Task: estimate the hybrid DFT (HSE06) result for the $\mathrm{S_{N}}$–$\mathrm{v_{Al}}$ pair in wurtzite AlN [P6$_3$mc] (charge +1, spin 3/2, about Cs symmetry, nucleus: Al with 4 N at 1.88 to 1.89 Å, 1.88 Å from the atom with the most spin, mean of 2 alike, the lower in isotropic coupling's size of 2 such) (remark: the ground state is unsure; the isotropic part lacks core polarization).
Answer: ²⁷Al isotropic hyperfine coupling constant -9.41 MHz and axial part b of the aluminum-27 hyperfine interaction (A∥ = A$_{iso}$ + 2b) 0.31 MHz